Simulation summary

Compound  Symmetry  Theory  Number of 3p electrons per sulfur atom in filled states  Occupied S 3p band center relative to the valence band maximum [eV]
C11H22N2S4  P2_1  r²SCAN+rVV10  4.1  -2.18